First-principles data

Compound; Symmetry; System; Theory; Result
hexagonal La2O3; No. 164; Al–vacancy defect pair (Al_La–V_O), charge -1, 4-fold O site, C1 site symmetry slightly distorted from Cs; PBEsol at r2SCAN's lattice; mean distance from Al to 3 O neighbours (for the defect's Al) 1.867 Å
bixbyite Sc2O3; -; Al–Zr defect pair (Al_Sc–Zr_Sc), C1 geometry, q = -1; HSE06 at r2SCAN's lattice; mean distance from Al to 3 O neighbours (for the defect's Al, 80-site cell, one k-point) 1.929 Å